Compound & Space group & Case & Theory & Result \\
\hline
Ba4In2O & P-1 & - & r2SCAN meta-GGA & shortest Ba–O bond length 2.45 Å; closest In–In contact distance 2.91 Å \\
Cu$_2$CdSiSe$_3$S & Cm & $\mathrm{V_{Se}}$ center, site 2a: 0.64 0 0.22 & DD-RSH-CAM & (2+/0) level relative to the valence band maximum 0.64 eV; (2+/0) level's depth below the conduction band minimum 1.55 eV; (0/1-) level relative to the valence band maximum 2.01 eV; (0/1-) level's depth below the conduction band minimum 0.18 eV \\
MnAu2Zn8 & Immm & - & r2SCAN meta-GGA & abs(C$_Q$) for Au 175 MHz; maximum gold nuclear quadrupole resonance (NQR) frequency 87.8 MHz \\
Rh$_4$Pt$_2$Sn$_2$B & I4/mmm & - & r2SCAN meta-GGA & zz component of the Pt electric-field-gradient tensor in its principal axis system -15.0 ×10²¹ V/m²; platinum electric field gradient (EFG) asymmetry parameter 0.00 \\